Simulation summary

HSE06 gives the (100) surface of BaAg2GaSn (space group P4/nmm) (7.1 Å film) a calculated VBM–CBM gap of 0.00 eV. HSE03 predicts that HfTa5N6 (space group P-3m1) has a density of states within about 0.4 eV of the Fermi energy of 0.255 states/eV per atom. PBEsol predicts that the (100) facet of Nb2Pd (space group Fmmm) (7.2 Å thick film) has a work function Φ of 3.90 eV. HSE06 gives the (101) facet of Mg2Au2Ag (space group P4/mbm) (11.9 Å thick film) a work function Φ of 3.70 eV. r²SCAN gives the (001) facet of YSeO3F (space group P21/c) (7.0 Å thick film) a valence band maximum below the vacuum level of 6.79 eV. MS0 predicts that S_{Se}× in Ag2HgGeS2Se2 (space group C2) (32-atom host supercell, chemical potentials taken from the elemental phases) (remark: doubtful: it includes the strain energy of another functional's geometry) has a ΔEf of -0.01 eV. PBEsol predicts that Ca2SnSe4 (space group Pbam) has a K0 of 50 GPa. r²SCAN predicts that Hf substituting for In (6-fold site) in Pt2In3 (space group P-3m1) (1 in 18) has a substitution energy of -0.75 eV. r²SCAN gives the (100) surface of BaAg2SiS2Te2 (space group C2) (14.2 Å film) (remark: doubtful: the cells may differ in a second way, such as a distortion that only some of them made, so their differences needn't come from the stated change) a valence band maximum below the vacuum level of 5.31 eV. HSE06 gives YCo2In (space group Pmma) a density of states within about 0.2 eV of the Fermi energy of 0.275 states/eV per atom, a degree of spin polarisation around EF of 25.01 % and a maximum local spin moment of 2.132 Bohr magnetons. LDA predicts that the (110) facet of PtAu5Ag4 (space group P4/mmm) (8.1 Å thick film) (remark: doubtful) has a density of states within about 0.2 eV of the Fermi energy of 0.381 states/eV per atom. PET-OMAD-S (machine-learned potential) predicts that the (010) facet of CsPdCl3 (space group Ibam) (13.6 Å thick film) has an E_surf of 0.14 J m⁻².